Computed values

In2F3 (#12), (010) facet, 8.6 Å film by AM05 -> E_vac − E_CBM 3.80 eV